* VTa<sub>3</sub>O<sub>10</sub> (Pm), ε<sub>biax</sub> = +1.6% in the (001) plane, all other strains zero: r²SCAN nearest-neighbor distance averaged over all atoms 1.848 Å, shortest V–neighbor distance in the first coordination shell 1.601 Å, longest V bond length in the first coordination shell 1.759 Å
* AgNb<sub>2</sub>LiO<sub>6</sub> (R32), lattice parameters set to LiOs<sub>2</sub>AgO<sub>6</sub> values: PBEsol nearest-neighbor distance averaged over all atoms 1.984 Å, avg. NN distance at the Nb site (6 neighbors) 1.959 Å
* HfTiN2 (P-6m2), +2.25% shear strain between [11-20] and [1-100]: r²SCAN nearest-neighbor distance averaged over all atoms 2.166 Å, shortest Ti–neighbor distance in the first coordination shell 2.152 Å, longest Ti bond length in the first coordination shell 2.193 Å
* WTe<sub>2</sub> (tungsten(IV) telluride), ultrathin sheet: r²SCAN nearest-neighbor distance averaged over all atoms 2.723 Å, thickness between the outermost atoms 3.582 Å, a-axis lattice constant 3.554 Å, avg. NN distance at the Te site (3 neighbors) 2.723 Å
* ordered Ge<sub>0.5</sub>Si<sub>0.5</sub>O<sub>2</sub> (Cmmm), lattice parameters set to SnSiO<sub>4</sub> values: PBE nearest-neighbor distance averaged over all atoms 1.906 Å, avg. NN distance at the Ge site (6 neighbors) 1.996 Å
* Cs6ZnSnSe6 (Cm), on the lattice of Cs6ZnSnS6: PBEsol nearest-neighbor distance averaged over all atoms 2.839 Å, avg. 1NN shell distance (Se site) 2.498 Å
* PdIrSi<sub>2</sub> (Pmc2<sub>1</sub>), lattice parameters set to IrNiSi<sub>2</sub> values: PBE nearest-neighbor distance averaged over all atoms 2.378 Å, avg. NN distance at the Pd site (10 neighbors) 2.598 Å
* ordered Ga<sub>0.5</sub>Al<sub>0.5</sub>P (P-4m2), ε<sub>biax</sub> = +1.5% in the (001) plane, all other strains zero: PBE nearest-neighbor distance averaged over all atoms 2.406 Å, shortest Ga–neighbor distance in the first coordination shell 2.409 Å, longest Ga bond length in the first coordination shell 2.413 Å
* Ni<sub>2</sub>PdCo<sub>2</sub>Fe<sub>5</sub> (P4/mmm), [001] axis strained by +1.5%, remaining dimensions unchanged: PBE nearest-neighbor distance averaged over all atoms 2.490 Å, shortest Ni–neighbor distance in the first coordination shell 2.470 Å, longest Ni bond length in the first coordination shell 2.665 Å
* Sn<sub>8</sub>AuSb (C222), ε<sub>biax</sub> = +4.5% in the (100) plane, all other strains zero: PBE nearest-neighbor distance averaged over all atoms 3.002 Å, shortest Sn–neighbor distance in the first coordination shell 2.954 Å, longest Sn bond length in the first coordination shell 3.408 Å
* CdHg2S3 (P3m1), on the lattice of CdHg2Se3: PBEsol nearest-neighbor distance averaged over all atoms 2.649 Å, avg. NN distance at the S site (4 neighbors) 2.652 Å
* MnP-type nickel monosilicide, ε<sub>biax</sub> = +2.4% in the (001) plane, all other strains zero: PBEsol nearest-neighbor distance averaged over all atoms 2.292 Å, shortest Ni–neighbor distance in the first coordination shell 2.292 Å, longest Ni bond length in the first coordination shell 2.709 Å